Calculated properties

When the Hf-Hf pair (Hf_Al–Hf_Al) in aluminum nitride (in its lowest form at each charge) is calculated with DD-r2SCAN (remark: not checked against measurements), the ΔV_rel (q = +1, E_F = E_V) is 17.3 Å³, the relaxation volume (charge state +1, electron reservoir at the CBM) is 24.3 Å³, the slope of defect formation energy vs. (001) biaxial tensile strain, charge state +1, Fermi level at VBM is -309 meV/%, the strain derivative of the defect formation energy for uniaxial stress along [100] (tensile strain positive), charge state +1, E_F at the VBM, minimum over defect orientations is -120 meV/% and the max. dE_f/dε over orientations (uniaxial stress ∥ [100], tensile ε > 0, q = +1, E_F = E_VBM) is -90 meV/%.
When the Hf-Mg pair (Hf_Al–Mg_Al) in corundum (aluminum oxide) (in its lowest form at each charge) is calculated with DD-r2SCAN (remark: not checked against measurements), the Ω_rel at q = 0 is 14.0 Å³, the slope of the defect formation energy versus biaxial strain in the (001) plane (tensile positive) for charge state 0 is -404 meV/%, the minimum ∂E_form/∂ε over orientations, uniaxial tension along [100] with lateral relaxation, charge state 0 is -152 meV/% and the strain derivative of the defect formation energy for uniaxial stress along [100] (tensile strain positive), charge state 0, maximum over defect orientations is -134 meV/%.